Formula & Case & Theory & Remark & Result \\
\hline
clean TiN(100) & reaction [C6H5N]H* + Si2Cl6 → [C6H5N]Si(SiCl3)Cl2* + HCl at a full inhibitor layer of aniline (bound by aniline → C6H6N* + ½ H2; 4.5 per nm²), less one molecule per cell,, 1.78 nm² slab cell, gas phase at 10 Pa & transition-state theory on optB88-vdW//r²SCAN+rVV10 & not checked against measurements; from a constrained structure, not a true saddle; with estimated vibrations & log10 of the net rate per site in s⁻¹, ignoring competing reactions (250 °C) -9.1; log10 of the net rate per site in s⁻¹, ignoring competing reactions (400 °C) -7.4; log10 of the net rate per site in s⁻¹, ignoring competing reactions (550 °C) -6.2 \\
amorphous SiO2 with 4.1 OH per nm² & bis(ethylcyclopentadienyl)ruthenium adsorbed on a full inhibitor layer of phenol (bound by phenol + OH* → C6H5O* + H2O; 4.1 per nm²), less one molecule per cell,, 1.45 nm² cell & transition-state theory on ωB97M-V//r²SCAN+rVV10 & not checked against measurements; one patch of a glass that a learned potential made; the slab has a lower form; with estimated vibrations & Arrhenius activation energy of molecular desorption (250 °C) 0.97 eV; log10 of the rate constant of molecular desorption in s⁻¹ (150 °C) 6.7; log10 of the rate constant of molecular desorption in s⁻¹ (250 °C) 8.9; log10 of the rate constant of molecular desorption in s⁻¹ (350 °C) 10.4 \\
amorphous HfO2 with 6.7 OH per 100 Å² of surface & reaction HfCl4 → HfCl3* + Cl* at a full inhibitor layer of 1,2,4-triazole (bound by triazole + OH* → C2H2N3* + H2O; 4.2 per nm²), 1.19 nm² slab cell, gas phase at 10 Pa & transition-state theory on ωB97M-V//r²SCAN+rVV10 & not checked against measurements; one patch of a glass that a learned potential made; the product can fall back, so it assumes a further step that takes 1 s; with estimated vibrations & log10 of the net rate per site in s⁻¹, ignoring competing reactions (150 °C) -12.2; log10 of the net rate per site in s⁻¹, ignoring competing reactions (250 °C) -8.8; log10 of the net rate per site in s⁻¹, ignoring competing reactions (350 °C) -9.1 \\
bare W(110) slab & reaction [C2H3O2]* + WF6 → F* + [C2H3O2]WF5* at a full inhibitor layer of acetic acid (bound by AcOH → C2H3O2* + ½ H2; 7.4 per nm²), less one molecule per cell,, 1.48 nm² slab cell, gas phase at 10 Pa & transition-state theory on r²SCAN+rVV10 & not checked against measurements; a higher saddle may lie on the way; an unconfirmed saddle; the adsorbed precursor is ionized, so this holds only at about one per cell; the product can fall back, so it assumes a further step that takes 1 s; with estimated vibrations & log10 of the net rate per site in s⁻¹, ignoring competing reactions (250 °C) -16.4; log10 of the net rate per site in s⁻¹, ignoring competing reactions (400 °C) -13.0; log10 of the net rate per site in s⁻¹, ignoring competing reactions (550 °C) -12.4 \\
bare Ru(0001) slab & reaction RuCp2 → C10H9Ru* + H* (by C-H scission; RuCp2 = bis(cyclopentadienyl)ruthenium) at a full inhibitor layer of bis(dimethylamino)dimethylsilane (bound by SiMe2(NMe2)2 → SiC6H17N2* + ½ H2; 1.9 per nm²), less one molecule per cell,, 1.57 nm² slab cell, gas phase at 10 Pa & transition-state theory on r²SCAN+rVV10 & not checked against measurements; from a constrained structure, not a true saddle; the top may be a constrained point on the way into the layer; with estimated vibrations & Arrhenius activation energy of the reaction from the adsorbed state (250 °C) 0.16 eV; log10 of the rate constant of the reaction from the adsorbed state in s⁻¹ (250 °C) 10.9; log10 of the reverse rate constant in s⁻¹ (250 °C) 2.4 \\
bare Cu(111) slab & reaction [C4H9S]* + Si(NCO)4 → NCO* + [C4H9S]Si(NCO)3 at a full inhibitor layer of butanethiol (bound by BuSH → C4H9S* + ½ H2; 6.1 per nm²), 1.48 nm² slab cell, gas phase at 10 Pa & transition-state theory on optB88-vdW//r²SCAN+rVV10 & not checked against measurements; a surface atom is drawn up, over an unknown barrier; an inhibitor lifts off the surface, over an unknown barrier; from a constrained structure, not a true saddle; with estimated vibrations & Arrhenius activation energy of the reaction from the adsorbed state (250 °C) 3.83 eV; log10 of the rate constant of the reaction from the adsorbed state in s⁻¹ (250 °C) -25.1; log10 of the reaction probability per collision (250 °C) -38.6 \\